Simulation summary

Task: estimate the PBE0-D3(BJ)/SMD//B3LYP-D4 result for the aqueous cleavage of the Si-Si bond of Si(SiH3)3-SiH3 (a cluster model of silicon) by water (3 further explicit waters, in pure water, direct path with no adduct) (remark: this method missed its lab check).
Answer: overall free-energy barrier ΔG‡ (25 °C, largest climb from the reactants or any earlier minimum) 151.0 kJ/mol and common logarithm of the transition-state theory (TST) rate per bond per second in pure water at 25 °C -13.7

Task: estimate the r2SCAN-D4/SMD//B3LYP-D4 result for the aqueous-phase oxidation of Ge(SiH3)2(OH)-SiH3 (a model cluster for SiGe) with H2O2 at the Ge-Si bond (3 extra explicit H2O, [etchant] = 1 M, multistep oxidation pathway) (remark: this method missed its lab check; ωB97M-V's barriers for Ge and SiGe are far above those from measured etch rates).
Answer: overall free-energy barrier ΔG‡ (25 °C, largest climb from the reactants or any earlier minimum) 67.0 kJ/mol and log10(k_Eyring/s⁻¹) per bond at 25 °C with 1 mol/L etchant 1.0

Task: estimate the DLPNO-CCSD(T)/CBS//B3LYP-D4 plus ωB97M-V/SMD solvation result for the hydrolysis of the Ge–H bond in the germanium cluster model GeH(GeH3)2–H in aqueous solution (microsolvated by 3 additional waters, in pure water, direct adduct-free channel) (remark: this method missed its lab check; ωB97M-V's barriers for Ge and SiGe are far above those from measured etch rates).
Answer: overall free-energy barrier ΔG‡ (25 °C, largest climb from the reactants or any earlier minimum) 211.9 kJ/mol and common logarithm of the transition-state theory (TST) rate per bond per second in pure water at 25 °C -24.3

Task: estimate the PBE0-D3(BJ)/SMD//B3LYP-D4 result for the aqueous cleavage of the Si-N bond of Si(NH2)3-N(CH3)2 (a cluster model of SiCN) by water (3 further explicit waters, in pure water, associative path) (remark: this method missed its lab check; ωB97M-V's Si-N barriers are far below those from measured etch rates).
Answer: overall free-energy barrier ΔG‡ (25 °C, largest climb from the reactants or any earlier minimum) 57.3 kJ/mol and common logarithm of the transition-state theory (TST) rate per bond per second in pure water at 25 °C 2.8

Q: What does r2SCAN-D4/SMD//B3LYP-D4 give for Si–O bond cleavage in Si(OSiH3)F2-OSiH3 (a cluster model of SiO2) by OH⁻ in aqueous solution (3 additional explicit water molecules, 1 M etchant, associative mechanism) (remark: this method missed its lab check)?
A: The overall free-energy barrier ΔG‡ (25 °C, largest climb from the reactants or any earlier minimum) is 56.9 kJ/mol and the log10(k_Eyring/s⁻¹) per bond at 25 °C with 1 mol/L etchant is 2.8.

Q: What does ωB97M-V/C-PCM//B3LYP-D4 give for Ge–Ge bond cleavage in the SiGe cluster model GeH(GeH3)(SiH3)-GeH3 by HF2⁻ in aqueous solution (reactants plus 3 explicit H2O, etchant conc. 1 M, direct non-adduct route) (remark: this method missed its lab check; ωB97M-V's barriers for Ge and SiGe are far above those from measured etch rates)?
A: The overall free-energy barrier ΔG‡ (25 °C, largest climb from the reactants or any earlier minimum) is 158.4 kJ/mol and the log10(k_Eyring/s⁻¹) per bond at 25 °C with 1 mol/L etchant is -15.0.

Q: What does ωB97M-V/SMD//B3LYP-D4 give for HCl-induced splitting of GeCl(OH)2-OGeH3 (GeO2 model cluster) at its Ge–O bond under aqueous conditions (3 additional explicit water molecules, 1 M preassociated etchant, associative pathway) (remark: this method missed its lab check)?
A: The overall free-energy barrier ΔG‡ (25 °C, largest climb from the reactants or any earlier minimum) is 32.4 kJ/mol and the log10(k_Eyring/s⁻¹) per bond at 25 °C with 1 mol/L pre-associated etchant is 7.1.

Q: What does PBE0-D3(BJ)/SMD//B3LYP-D4 give for Ga–P bond cleavage in GaCl2(H2O)-PH2 (a cluster model of GaP) by OH⁻ in aqueous solution (with 3 extra water molecules treated explicitly, 1 mol L⁻¹ etchant, via hydrolysis) (remark: this method missed its lab check; the metal has fewer neighbors than in many solids, so may react far more easily than its film; the metal may hold too few waters; ωB97M-V's barriers on metals are below measured ones)?
A: The overall free-energy barrier ΔG‡ (25 °C, largest climb from the reactants or any earlier minimum) is 108.0 kJ/mol and the log10(k_Eyring/s⁻¹) per bond at 25 °C with 1 mol/L etchant is -6.1.